DFT results

tetragonal Al5PtPd2 (I4/mmm) | EAM (force field) | elastic constant C44 56.67 GPa | Poisson's ratio (Hill average) 0.342 | longitudinal speed of sound in a polycrystal 5.098 km/s | transverse speed of sound in a polycrystal 2.500 km/s | elastic Debye temperature 336.0 K
CoNi2Al3 (P-3m1) | PET-OMat-S (machine-learned potential) | elastic constant C44 52.51 GPa | Poisson's ratio (Hill average) 0.334 | longitudinal speed of sound in a polycrystal 6.333 km/s | transverse speed of sound in a polycrystal 3.163 km/s | elastic Debye temperature 462.5 K